[r²SCAN+rVV10//rev-vdW-DF2] HCHO(a) → HCO(a) + H(a) on the Ru(0001) surface with a preadsorbed fluorine density of 11.8 atoms/nm², supercell area of 1.02 nm² (remark: the same calculation in rev-vdW-DF2 missed its lab check on clean surfaces' barriers; the barrier may be far too high, as the path may not begin at the reactant's lowest pose; any barrier to entering the layer is left out): energy of the activated complex relative to the reactant in the gas phase = -0.09 eV
[r²SCAN+rVV10//rev-vdW-DF2] the reaction H2* → 2 H* on Mo(110) precovered with 3.6 PF3 per nm², 1.12 nm² cell (remark: the same calculation in rev-vdW-DF2 missed its lab check on clean surfaces' barriers; any barrier to entering the layer is left out; the top lies below the separated reactants or products): energy of the activated complex relative to the reactant in the gas phase = -0.51 eV
[optB88-vdW//rev-vdW-DF2] reaction Ir(MeCp)(chd)* → Ir(chd)* + (MeCp)* on Ir(211) precovered with 7.7 CO per nm², 1.82 nm² cell, chd: 1,3-cyclohexadiene (remark: the same calculation in rev-vdW-DF2 missed its lab check on clean surfaces' barriers; any barrier to entering the layer is left out): energy of the activated complex relative to the reactant in the gas phase = -1.43 eV